Simulation summary

Task: estimate the r2SCAN meta-GGA result for ZnS in P6_3mc, #186 (pressure: 10 GPa).
Answer: a 3.682 angstrom, length of lattice vector c 42.14 angstrom, D_calc 4.578 g/cm3, average distance from each atom to its closest neighbor 2.255 angstrom, shortest bond length from S to its first coordination sphere 2.254 angstrom and maximum distance from S to its first-shell neighbors 2.259 angstrom
Experiment gives ZnS (wurtzite 2H, P63mc) at ambient pressure a density of 4.09 g/cm³ (X-ray density).

Q: What does r2SCAN meta-GGA give for Cs2SnBrCl3I2 in Fmm2, #42 ((100) plane strained biaxially by +2%)?
A: The a is 10.27 angstrom, the lattice constant b is 11.52 angstrom, the length of lattice vector c is 11.65 angstrom, the D_calc is 3.975 g/cm3, the average distance from each atom to its closest neighbor is 2.886 angstrom and the shortest bond length from Cs to its first coordination sphere is 3.869 angstrom.

Task: estimate the r2SCAN meta-GGA result for GaAl2P3 in I-4m2, #119 ((001) plane strained biaxially by +2%).
Answer: a 3.943 angstrom, length of lattice vector c 16.07 angstrom, D_calc 2.879 g/cm3, average distance from each atom to its closest neighbor 2.382 angstrom, shortest bond length from Ga to its first coordination sphere 2.386 angstrom and maximum distance from Ga to its first-shell neighbors 2.386 angstrom

Q: What does r2SCAN meta-GGA give for SrHfF6 in Fm-3m, #225 (starting from the Fm-3m structure)?
A: The a is 8.837 angstrom, the D_calc is 3.659 g/cm3, the average distance from each atom to its closest neighbor is 2.054 angstrom and the minimum Hf–neighbor distance d_min is 2.003 angstrom.

Q: What does r2SCAN meta-GGA give for CuSnBi in F-43m (at 3 GPa)?
A: The a is 6.541 angstrom, the D_calc is 9.285 g/cm3 and the average distance from each atom to its closest neighbor is 2.832 angstrom.

Task: estimate the r2SCAN meta-GGA result for CoNiCuAl3 in P3m1, #156 ((11-20) plane strained biaxially by +1.6%).
Answer: a 4.100 angstrom, length of lattice vector c 5.098 angstrom, D_calc 5.943 g/cm3, average distance from each atom to its closest neighbor 2.472 angstrom, shortest bond length from Co to its first coordination sphere 2.479 angstrom and maximum distance from Co to its first-shell neighbors 2.908 angstrom

Task: estimate the DFT (PBEsol) result for MgZrTa in Cmme, #67.
Answer: a 3.467 angstrom, lattice constant b 4.802 angstrom, length of lattice vector c 14.64 angstrom, D_calc 8.079 g/cm3 and average distance from each atom to its closest neighbor 2.873 angstrom

Task: estimate the r2SCAN meta-GGA result for AuAg4Sb in P2/m, #10.
Answer: a 4.100 angstrom, lattice constant b 4.148 angstrom, length of lattice vector c 6.887 angstrom, D_calc 11.13 g/cm3, average distance from each atom to its closest neighbor 2.903 angstrom and average distance from Sb to its 12 nearest neighbors 3.015 angstrom